Calculated properties

According to DFT (PBEsol), Mn2AgAl3 (P4/mmm) has a V/N of 13.7 Å^3/atom. At the DFT (PBEsol) level, HfZrIr2Co2In2 (P-4m2) shows a V/N of 16.0 Å^3/atom.